Within r2SCAN-D4//ωB97X-D3(BJ), the reaction HO2(g) → OH(g) + O(g) (parent molecule: hydroperoxyl radical) (remark: not checked against measurements) is found to have a dissociation energy at 0 K of 2.95 eV.